Calculated properties

[HSE] defect complex of an oxygen vacancy and an added nitrogen atom near the a-HfO2/a-InGaZn4O7 heterointerface, d_int = 6.7 Å (in a-InGaZn4O7, from interface #1) (remark: one site in one model; the glass itself may hold the carrier; includes a wider rearrangement of the stack; this method missed its lab check): transition level above valence band of amorphous InGaZn4O7 (+2/+1) = 1.60 eV, transition level above valence band of amorphous InGaZn4O7 (+2/0) = 1.72 eV, transition level above valence band of amorphous InGaZn4O7 (+1/-1) = 1.70 eV
[TASK] defect complex of Al_Zn and H near the interface of amorphous Al2O3 on amorphous InGaZn4O7, d_int = 0.1 Å (in a-InGaZn4O7, from interface #1) (remark: one site in one model; one charge is only metastable; the passivant doesn't stay bonded at the defect; its depth differs with its charge; the same calculation in HSE06 missed its lab check): transition level above valence band of amorphous InGaZn4O7 (+2/+1) = 4.52 eV